RuAl (Pm-3m), randomly placed Ru atoms on Al sites, 11.8 per 100 lattice sites, or 24% of the Al sites, begun with parallel moments | DFT (PBEsol) | atomic RMSD from ideal lattice sites: 0.11 Å | maximum principal strain relative to the perfect crystal at equal volume, in any cell, ±2 percentage points: 0.4 %
surface reaction CH3CH2CH2CH2_ads → CH3CH2CHCH2_ads + H_ads on single-crystal Ir(100) | optB88-vdW//rev-vdW-DF2 (remark: not checked against measurements) | energy change of the surface reaction, each species adsorbed on its own: -0.52 eV
aqueous-phase scission of the zirconium–oxygen bond in Zr(OH)2F-OZr(OH)3 (a molecular model for ZrO2) by H2O2 (whose oxygen–oxygen bond stays intact), microsolvated by 3 extra waters, 1 mol/L etchant, metal binds the entering ligand first | ωB97M-V/C-PCM//B3LYP-D4 (remark: this method missed its lab check; includes the metal's uptake of water; the metal may hold too few waters; forms with a further bridge, which can be much lower, were left out) | reactant-complex free energy at 25 °C, referenced to the free reactants: -105.4 kJ mol⁻¹ | G(TS1) − G(separated reactants) for Zr–O formation at 25 °C: -97.2 kJ mol⁻¹ | Gibbs free energy of the first intermediate (bond intact, new non-water ligand on the metal) relative to the separated reactants at 25 °C: -127.2 kJ mol⁻¹ | free energy of the hydrogen-transfer transition state TS2 with respect to the isolated reactants at 25 °C: -114.9 kJ mol⁻¹ | free energy of intermediate 3 with respect to the isolated reactants at 25 °C (bond not yet cleaved, metal bearing a new group other than water): -139.5 kJ mol⁻¹
first-order saddle point along the gas-phase silylation pathway from PtCl2(CO)2 + SiHCl3 to Pt(SiCl3)Cl(CO)2 + HCl, elementary reaction 2 of 2 in the spin-singlet route | ωB97X-D3(BJ) | length of the Pt–Cl bond that is cleaved in the reaction: 2.54 Å | Pt-Cl Mayer bond order (bond broken by the reaction): 0.40 | length of the H–Si bond that is cleaved in the reaction: 3.53 Å | H-Si Mayer bond order (bond broken by the reaction): 0.00 | platinum–silicon distance for the bond that the reaction forms: 2.32 Å | Mayer bond order of the new Pt–Si bond made by the reaction: 0.86
the reaction 2 RuAl(s) + Al(CH3CH(CH2)CH3)3(g) → Ru2Al3(s) + 21/4 C(s) + 27/4 CH4(g) | r2SCAN+rVV10//rev-vdW-DF2 (remark: this method missed its lab check, putting depositions too far uphill) | E_elec(products) − E_elec(reactants): -3.66 eV | reaction free energy ΔG(T = 200 °C, p_i = 1 bar for each gas): -7.48 eV | reaction free energy ΔG(T = 300 °C, p_i = 1 bar for each gas): -8.19 eV | reaction free energy ΔG(T = 400 °C, p_i = 1 bar for each gas): -8.87 eV
isolated Sb atom adsorbed on the clean α-Al2O3(0001) surface | transition-state theory on HSE06//r2SCAN+rVV10 with r2SCAN+rVV10's prefactor (remark: the same calculation in r2SCAN+rVV10 missed its lab check on barriers) | hopping rate per path in the easiest direction at 25 °C: 410 s⁻¹ | hopping rate per path in the easiest direction at 100 °C: 35000 s⁻¹ | hopping rate per path in the easiest direction at 250 °C: 5.7e+06 s⁻¹ | hopping rate per path in the easiest direction at 400 °C: 9.6e+07 s⁻¹
V_O with added H near the a-Al2O3/a-SiO2 interface, 1.7 Å into the a-SiO2 from interface 1 | hybrid DFT (HSE06) (remark: one site in one model) | net spin magnetic moment in charge state 0: 1 μ_B | d_min of the H atom (bond to Si, q = 0): 1.451 Å | q_IAO(H), charge state 0: -0.16 e | maximum Hirshfeld spin moment on a single atom (Si), charge state 0: 0.31 μ_B
one Hf solute atom at a substitutional site 4.0 Å under the FM Ni(111) surface | rev-vdW-DF2 | Hf height above the topmost atoms of the clean surface: -3.94 Å | Δr(Hf) relative to the lattice site: 0.07 Å | nearest Hf–Ni separation: 2.51 Å | partial charge on Hf from Bader analysis: 1.38 e | change in slab magnetic moment: -3.9 μ_B | maximum relaxation distance of any host atom: 0.16 Å
beta-Si3N4 (P63/m), B-C pair (B_Si–C_Si), total magnetic moment 1 μB for q = 0 and 0 μB for q = -1, metastable configuration at q = 0 | DD-r2SCAN (remark: the pair isn't bound at some charges) | acceptor ionization energy (−/0): 1.39 eV | charge-state transition level (−/0) under the CBM: 5.56 eV
tetragonal Al3Hf (I4/mmm), unsupported 1.17-nm-thick nanosheet with (112) faces, made, D0₂₂ structure, 5 atomic layers, 300 K, current along [1-10] | PBEsol on rescaled r2SCAN geometries (remark: not checked against measurements) | conductance per unit width in the ballistic limit (Fermi energy shifted by -0.2 eV): 5.22 G₀/nm | conductance per unit width in the ballistic limit (Fermi energy shifted by -0.1 eV): 4.78 G₀/nm | conductance per unit width in the ballistic limit (Fermi energy shifted by +0.1 eV): 5.60 G₀/nm | conductance per unit width in the ballistic limit (Fermi energy shifted by +0.2 eV): 5.34 G₀/nm
N2 adsorbed on fluorinated bixbyite In2O3(111), with 3.4 bridging F per nm², coverage 0.56 per nm², intact | r2SCAN+rVV10 | min. d(N–In), adsorbate N to surface In: 2.71 Å | maximum change in N–N bond length upon adsorption: 0.000 Å
bare W(110), surface W atom (bonded to 10 W, and to C of the adsorbate; level with the adsorbate-free surface's top heavy atom) beside intact adsorbed Ru(EtCp)2, coverage 0.88 per nm² | PBEsol ΔSCF on r2SCAN+rVV10 geometries (remark: its lab check passed, but had no case like this; partly dissociated, with a bond stretched by over 18%) | W 4f7/2 core-level binding energy (CLBE, Fermi-level reference, aligned to one measured peak): 31.19 eV | W 4f7/2 core-level shift with respect to the substrate line: -0.20 eV
substitutional N on the Si site with added H near the Si2N2O/Si(001) interface, distance from interface 1 into the Si: 3.9 Å | hybrid DFT (HSE06) (remark: one site in one model; includes a wider rearrangement of the stack; not checked against measurements) | binding energy with respect to atomic H (positive = exothermic binding), q = 0 → 0: 3.88 eV | energy required to remove H as a free atom with E_F at the bottom of the Si conduction band: 3.54 eV
ordered Hf0.5Zr0.5O2 (Pc), Sr-H pair (Sr_Hf–H_i), polar orthorhombic phase, Hf and Zr in alternate (001) planes, charge 0, spin 1/2, about C1 symmetry, nucleus: O with 1 O at 2.08 Å, 2 Zr at 2.21 to 2.31 Å and 2 Hf at 2.23 to 2.24 Å, 2.08 Å from the atom with the most spin | PBEsol on HSE06 geometries (remark: this charge is never the stable one) | isotropic part of the ¹⁷O hyperfine tensor: -50.6 MHz | electron–nuclear dipolar coupling constant T for ¹⁷O (A∥ = A_iso + 2T): -54.6 MHz | electric quadrupole interaction constant eQV_zz/h of O-17: -4.91 MHz | integrated spin magnetization in the atom's Voronoi volume: 0.344 electrons
AlN, B-vacancy pair (B_Al–v_N), total magnetic moment 1 μB for q = 0 and 0 μB for q = -1 | HISS | mass-weighted lattice relaxation ΔQ between the 0 and -1 charge states: 4.69 amu^½ Å | largest atomic displacement between the 0 and -1 charge states: 0.97 Å
the reaction MoO2(acac)2* → MoO2(CH3C(O)CC(CH3)O)(acac)* + H* on Mo(110) precovered with 9.1 NH per nm², 1.75 nm² cell, acac: acetylacetonate | harmonic transition-state theory on RPBE//rev-vdW-DF2 (remark: the layer rearranges into a higher form than its reference, and a lower one may exist; the layer has a lower arrangement that the search missed; may be too fast, as any rise to the separated fragments isn't counted) | log10 k_f(200 °C) in s⁻¹: 4.9 | log10 k_f(300 °C) in s⁻¹: 6.3 | log10 k_f(400 °C) in s⁻¹: 7.3